Calculated properties

r²SCAN+rVV10 gives a C atom (in a molecule with no bond to the surface; bonded to 3 H and C; one of 4 alike) of intact adsorbed Hf(NEtMe)4 on (101) surface of α-cristobalite SiO2 bearing 2.4 trimethylsiloxy and 2.4 OH groups per square nanometer (coverage 0.61 per nm²) (remark: one of several forms of this termination) a C-H bond distance of 1.09 Å, a d(C–C) of 1.52 Å and a vertical position with respect to the top non-H surface atom prior to adsorption of 0.8 Å.
HSE06 ΔSCF on r²SCAN+rVV10 geometries predicts that a surface Hf atom (bonded to 6 O, and to F of the adsorbate; 1.6 Å below the adsorbate-free surface's top heavy atom; one of 3 alike) beside the adsorbed product of the step WF5* → WF4* + F* (earlier: WF6 dissociates at its bond to F) on bare (-111) surface of monoclinic HfO2 (coverage 0.76 per nm²) (remark: its lab check passed, but had no case like this; its calibration, in a metal, may not carry over; the product may have lower forms; less sure for a transition metal in a compound) has a Hf 4f7/2 binding energy (referenced to the vacuum level of the adsorbate-free surface, calibrated to one measured line) of 21.78 eV.